Calculated properties

| Compound | Symmetry | System | Theory | Result |
|---|---|---|---|---|
| intermetallic Sr4IrAg3 | No. 166 | - | r²SCAN | density of states within about 0.2 eV of the Fermi level 0.519 states/eV per atom; shear modulus (Hill average) 16.84 GPa; Young's modulus (Hill average) 44.07 GPa; elastic constant C11 59.59 GPa; elastic constant C12 30.33 GPa; elastic constant C13 23.93 GPa |
| lead rhodium oxide (PbRhO3) | No. 194 | constrained to the BaRhO3 lattice | GGA-PBEsol | density of states within about 0.2 eV of the Fermi level 0.545 states/eV per atom |
| In3BN2P2 | P3m1 | at 1.5 GPa | TM | density of states within about 0.2 eV of the Fermi level 0.107 states/eV per atom |
| Mo2TiSe3Te3 | No. 156 | - | HSE | density of states within about 0.2 eV of the Fermi level 0.235 states/eV per atom |
| D019 WIr3 | - | +6.75% [11-20]/[1-100] shear strain | HSE | density of states within about 0.2 eV of the Fermi level 0.435 states/eV per atom |
| zirconium hafnium carbide (Zr4HfC4) | No. 87 | - | HSE | density of states within about 0.2 eV of the Fermi level 0.216 states/eV per atom |
| Ag9Cu | C2/m | at 8 GPa | r²SCAN | density of states within about 0.2 eV of the Fermi level 0.232 states/eV per atom |
| Ni2AsI | R3m | at 1.5 GPa | r2SCAN+rVV10 | density of states within about 0.2 eV of the Fermi level 1.036 states/eV per atom; mean Fermi velocity 2.805 10⁵ m/s |
| intermetallic Mn2Au3 | No. 139 | +2% biaxial strain parallel to (001) | GGA-PBEsol | density of states within about 0.2 eV of the Fermi level 0.437 states/eV per atom; spin polarisation near the Fermi level -26.63 %; largest spin moment on one atom 3.820 μB; orbital moment of the most magnetic element -0.008 μB; energy relative to the unstrained cell 6.633 meV/atom; mean in-plane stress, positive in tension 3.400 GPa |
| MnFeCo3PtNi2 | P2/m | +3.6% biaxial strain in the (001) plane, other dimensions held | HSE | density of states within about 0.2 eV of the Fermi level 0.229 states/eV per atom; spin polarisation near the Fermi level -25.74 %; largest spin moment on one atom 4.019 μB |
| copper hafnium oxide (CuHfO3) | No. 148 | - | GGA-PBEsol | density of states within about 0.2 eV of the Fermi level 0.595 states/eV per atom; spin polarisation near the Fermi level -99.58 %; largest spin moment on one atom 0.615 μB |
| InGa3As3Sb | No. 160 | - | GGA-PBEsol | density of states within about 0.2 eV of the Fermi level 0.093 states/eV per atom |
| intermetallic Ti4Mn3Rh | No. 123 | -4.5% uniaxial deformation along [110] | DFT-LDA | density of states within about 0.2 eV of the Fermi level 0.840 states/eV per atom |
| Ta3Co3Al2 | R32 | - | r²SCAN | density of states within about 0.2 eV of the Fermi level 0.704 states/eV per atom |
| SnMoS2Se2 | No. 6 | at 8 GPa | HSE | density of states within about 0.2 eV of the Fermi level 0.337 states/eV per atom |
| intermetallic ScNi4In | No. 216 | - | MGGAC | density of states within about 0.2 eV of the Fermi level 0.705 states/eV per atom |
| YHfGe | P4/nmm | on the lattice of YTiGe | optB88-vdW | density of states within about 0.2 eV of the Fermi level 0.803 states/eV per atom |
| intermetallic VPt5 | No. 123 | - | DFT-LDA | density of states within about 0.2 eV of the Fermi level 1.156 states/eV per atom |
| Heusler Ni2CuSn | - | -3% biaxial strain in (111), no Poisson relaxation | DFT-LDA | density of states within about 0.2 eV of the Fermi level 0.467 states/eV per atom; mean Fermi velocity 6.928 10⁵ m/s; energy relative to the unstrained cell 34.13 meV/atom; mean in-plane stress, positive in tension -15.72 GPa |
| intermetallic BaRh3Pb2 | No. 191 | - | r2SCAN-L | density of states within about 0.2 eV of the Fermi level 0.448 states/eV per atom |
| intermetallic Ti3Pd5 | No. 123 | at 20 GPa | r²SCAN | density of states within about 0.2 eV of the Fermi level 0.578 states/eV per atom |
| intermetallic NiZn2In | No. 194 | - | HSE | density of states within about 0.2 eV of the Fermi level 0.216 states/eV per atom |
| intermetallic CdSc2Zr | No. 123 | +0.75% biaxial strain parallel to (001) | r²SCAN | density of states within about 0.2 eV of the Fermi level 0.946 states/eV per atom; mean Fermi velocity 2.483 10⁵ m/s; energy relative to the unstrained cell 0.353 meV/atom; mean in-plane stress, positive in tension 0.571 GPa |
| SnPtS3Te | No. 156 | -1.6% uniaxial deformation along [11-20] | rev-vdW-DF2 | density of states within about 0.2 eV of the Fermi level 0.411 states/eV per atom; energy relative to the unstrained cell 1.440 meV/atom; uniaxial stress, positive in tension -1.225 GPa |
| intermetallic RaCr2Bi2 | No. 139 | at 1.5 GPa | HSE | density of states within about 0.2 eV of the Fermi level 0.324 states/eV per atom; largest spin moment on one atom 3.993 μB |
| intermetallic SrMgPt4Sn2 | No. 166 | uniaxially strained by +1.5% along [0001], zero transverse strain | r²SCAN | density of states within about 0.2 eV of the Fermi level 0.331 states/eV per atom; energy relative to the unstrained cell 1.394 meV/atom; uniaxial stress, positive in tension 1.484 GPa |
| V2MoGe2 | P4/mbm | +1% biaxial strain in the (110) plane | rVV10 | density of states within about 0.2 eV of the Fermi level 0.929 states/eV per atom |
| intermetallic CaPd5AlGa | No. 107 | - | SCAN | density of states within about 0.2 eV of the Fermi level 0.346 states/eV per atom |
| intermetallic LiMgPtBi | No. 216 | - | WC | density of states within about 0.2 eV of the Fermi level 0.221 states/eV per atom; mean Fermi velocity 6.369 10⁵ m/s |
| intermetallic Ca3MgZn3 | No. 44 | - | WC | density of states within about 0.2 eV of the Fermi level 0.734 states/eV per atom |
| intermetallic Ni4Cu3 | No. 139 | - | HSE | density of states within about 0.2 eV of the Fermi level 0.370 states/eV per atom; spin polarisation near the Fermi level -46.69 %; largest spin moment on one atom 0.931 μB |
| CaScZn2Ge2 | P-3m1 | - | AM05 | density of states within about 0.2 eV of the Fermi level 0.396 states/eV per atom |